DFT results

crystal	symmetry	method	θ_D^el [K]
Ag₈Sn₃	C2/m	GGA-PBEsol	188.2
ordered In₀.₂Ga₀.₈As₀.₈Sb₀.₂	Imm2	PET-OMAD-S (machine-learned potential)	271.8
SrAg2GaSn	Imm2	GGA-PBEsol	212.7
Ir₂Ni₈Zn	C2/m	GGA-PBEsol	434.6
WCr₅	P1̄	GGA-PBEsol	511.6
Sc6Te4S	C2/m	PET-OMat-S (machine-learned potential)	272.9
YBiV2O8	I-4m2	HSE	412.0
CaMgF₄	I4₁md	GAM	425.0